DFT results

A 2D form of ZrSn₃S₈ (+1.2% biaxial strain in its plane) was studied in rSCAN, where its m_e* equals 0.39 m₀.

Within PBEsol, LiAgTaNbO6 (R3) (+2% uniaxial strain along [1-100], other dimensions held) (remark: doubtful) is found to have a m_e* of 1.11 m₀.

Within PBE, thallium hexachlorostannate (No. 225) (on the lattice of K2SnCl6) is found to have a m_e* of 0.54 m₀.

MgInAlO4 (R3m) (at 3 GPa) was studied in PBEsol, where its m_e* equals 0.31 m₀.

ordered Mg₀.₅Zn₀.₅O (No. 160) (-0.75% biaxial strain in the (10-10) plane) was studied in PBEsol, where its m_e* equals 0.24 m₀.

Within LDA, Mg2Zn3O5 (I-4m2) (+1.5% uniaxial strain along [001]) is found to have a m_e* of 0.23 m₀.

ordered Zr₀.₆Ti₀.₄O₂ (No. 139) was studied in WC (remark: doubtful), where its m_e* equals 2.16 m₀.

Within PBE, ordered Ba₀.₅Sr₀.₅TiO₃ (No. 123) is found to have a m_e* of 0.54 m₀.